Simulation summary

1. wurtzite CoO(0001) with 5.7 bridging OH per nm² (a model of cobalt's native oxide), reaction Ru(tmm)(CO)3 → C7H5O3Ru* + H* (by C-H scission, and then H2O leaves to the gas; Ru(tmm)(CO)3 = tricarbonyl(trimethylenemethane)ruthenium) at a full inhibitor layer of 3-hexyne (bound by hexyne + H* → C6H11*; 2.8 per nm²), 1.40 nm² cell, gas at 10 Pa: transition-state theory on r2SCAN+rVV10 (remark: not checked against measurements; an unconfirmed saddle; with estimated vibrations) log10 of the site-normalized net reaction rate in s⁻¹ at 150 °C, with competing channels neglected -37.6, log10 of the site-normalized net reaction rate in s⁻¹ at 250 °C, with competing channels neglected -29.8, log10 of the site-normalized net reaction rate in s⁻¹ at 350 °C, with competing channels neglected -24.5
2. bare Cu(111) slab, reaction Ru(PhEt)(Et-chd) → Ru(Et-chd)* + PhEt* (Ru(PhEt)(Et-chd) = (1-ethyl-1,4-cyclohexadiene)(ethylbenzene)ruthenium) at a full inhibitor layer of aniline (bound by aniline → C6H6N* + ½ H2; 5.4 per nm²), 10 Pa gas pressure, 1.48 nm² cell: transition-state theory on optB88-vdW//r2SCAN+rVV10 (remark: not checked against measurements; a higher saddle may lie on the way; a surface atom is drawn up, over an unknown barrier; from a constrained structure, not a true saddle; with estimated vibrations) kB T² d ln k/dT for the reaction from the adsorbed state at 250 °C 2.54 eV, lg(k/s⁻¹) for the reaction starting from the adsorbed state, 250 °C -10.4, log10 of the back-reaction rate constant in s⁻¹ at 250 °C 6.4, log10 of forward reaction events per site per second at 250 °C, disregarding the reverse reaction -17.6
3. bare Ru(0001), reaction Hf(NMe2)4 → C8H23HfN4* + H* (by C-H scission; Hf(NMe2)4 = tetrakis(dimethylamido)hafnium) at a full inhibitor layer of p-toluidine (bound by toluidine → C7H8N* + ½ H2; 1.9 per nm²), 1.57 nm² cell, gas at 10 Pa: transition-state theory on optB88-vdW//r2SCAN+rVV10 (remark: not checked against measurements; an unconfirmed saddle; with estimated vibrations) lg(k/s⁻¹) for the reaction starting from the adsorbed state, 250 °C -5.0
4. TiN(111) terminated by a full O overlayer where the next N plane would sit, with one H per three O, reaction Ru(tmm)(CO)3 → Ru(tmm)(CO)2* + CO (Ru(tmm)(CO)3 = tricarbonyl(trimethylenemethane)ruthenium) at a full inhibitor layer of 3-hexyne (bound by hexyne + H* → C6H11*; 3.1 per nm²), 10 Pa gas pressure, 1.62 nm² cell: transition-state theory on rev-vdW-DF2//r2SCAN+rVV10 (remark: not checked against measurements; from a constrained structure, not a true saddle; with estimated vibrations) lg(k/s⁻¹) for the reaction starting from the adsorbed state, 250 °C -44.2
5. amorphous SiO2 with 4.1 OH/nm², reaction RuCpEt(CO)2 → Ru(C5H5)Et(CO)* + CO (RuCpEt(CO)2 = dicarbonyl(cyclopentadienyl)(ethyl)ruthenium) at a full inhibitor layer of bis(dimethylamino)dimethylsilane (bound by SiMe2(NMe2)2 + H* → SiC4H12N* + C2H7N; 2.1 per nm²), 1.45 nm² supercell: optB88-vdW//r2SCAN+rVV10 (remark: not checked against measurements; one patch of a glass that a learned potential made; the slab has a lower form) energy of the adsorbed products relative to the separated reactants 1.61 eV, ΔEr for non-interacting reactants going to non-interacting products 1.82 eV
6. bare CoSi2(111), ending in a Si-Co-Si trilayer, reaction Hf(NMe2)4 → C8H23HfN4* + H* (by C-H scission; Hf(NMe2)4 = tetrakis(dimethylamido)hafnium) at a full inhibitor layer of aniline (bound by aniline → C6H6N* + H*; 3.6 per nm²), 1.10 nm² cell: r2SCAN+rVV10 (remark: not checked against measurements; from a constrained structure, not a true saddle) energy of the transition state with respect to the separated reactants 3.05 eV, energy barrier with respect to the adsorbed state 3.81 eV, ΔETS = ETS(with inhibitor) − ETS(without inhibitor), best site on each surface 5.65 eV
7. a-Si2N2O (NH2: 1.7 nm⁻², OH: 3.4 nm⁻², NH: 3.4 nm⁻²), reaction N-H* + Ru(PhEt)(Et-chd) → N-Ru(Et-chd)(PhEt·H)* (Ru(PhEt)(Et-chd) = (1-ethyl-1,4-cyclohexadiene)(ethylbenzene)ruthenium), 10 Pa gas pressure, 1.18 nm² cell: transition-state theory on HSE06-D3(BJ)//r2SCAN+rVV10 (remark: r2SCAN+rVV10 missed its lab check on sticking probabilities; a lower path may exist; crowded by its periodic images; its edge-sharing tetrahedra may be unusually reactive; one patch of a glass that a learned potential made; the slab has a lower form; with estimated vibrations) lg(k/s⁻¹) for the reaction starting from the adsorbed state, 250 °C -8.0
8. bare Rh(111), reaction MoF6 → MoF5* + F*, 0.99 nm² cell: rev-vdW-DF2//r2SCAN+rVV10 (remark: not checked against measurements; its electronic state is in doubt; r2SCAN+rVV10's magnetism here may be an artefact) energy change from isolated reactants to adsorbed products, surface annealed -0.59 eV
9. amorphous HfO2 with 6.7 OH/nm², reaction [C6H6N]* + Hf(OiPr)4 → OiPr* + [C6H6N]Hf(OiPr)3 (Hf(OiPr)4 = tetraisopropoxohafnium) at a full inhibitor layer of aniline (bound by aniline + OH* → C6H6N* + H2O; 4.2 per nm²), less one molecule per cell,, 1.19 nm² supercell: r2SCAN+rVV10 (remark: not checked against measurements; crowded by its periodic images; from a constrained structure, not a true saddle; one patch of a glass that a learned potential made) energy barrier with respect to the adsorbed state 0.60 eV
10. bare NiAl(110) vs. amorphous SiO2 (4.1 OH nm⁻²), initial uptake of MoOCl4 with no inhibitor, precursor partial pressure 10 Pa: transition-state theory on optB88-vdW//r2SCAN+rVV10 (no better than guessing on published processes) (remark: r2SCAN+rVV10 missed its lab check on sticking probabilities; first steps on ideal surfaces, not a film's selectivity; one patch of a glass that a learned potential made; the slab has a lower form; this approach missed its lab check on selectivity; uptake on NiAl(110) may be too high) decimal log of the ratio of uptake rates on NiAl(110) and on SiO2 at 250 °C 1.1, decimal log of the ratio of uptake rates on NiAl(110) and on SiO2 at 400 °C 1.9, decimal log of the ratio of uptake rates on NiAl(110) and on SiO2 at 550 °C 2.4
11. bare Pt(111), bis(2,4-dimethylpentadienyl)ruthenium adsorbed, 1.07 nm² cell: r2SCAN+rVV10 (remark: its electronic state is in doubt; the adsorbed molecule has a nearly broken bond) minimum interatomic distance between C of the adsorbed molecule and Pt of the substrate surface 2.08 Å, minimum interatomic distance between Ru of the adsorbed molecule and Pt of the substrate surface 2.60 Å, maximum Ru-C bond elongation upon adsorption 92 %, Bader charge of the adsorbate 0.37 e
12. amorphous InGaZnO4 with 6.9 OH/nm², reaction O-H* + Hf(NEtMe)4 → O-Hf(NEtMe)3* + HNEtMe (Hf(NEtMe)4 = tetrakis(ethylmethylamido)hafnium), 2.33 nm² supercell: optB88-vdW//r2SCAN+rVV10 (remark: not checked against measurements; one patch of a glass that a learned potential made; other bonds change too; the slab has a lower form) energy of the adsorbed products relative to the separated reactants -3.40 eV, ΔEr for non-interacting reactants going to non-interacting products -2.27 eV, gaseous product desorption energy 1.13 eV